Calculations on a Ni dopant on a Hf site (NiHf) in rocksalt HfN (1-in-16 replacement) with GGA-PBEsol yield an energy of substitution of 3.46 eV.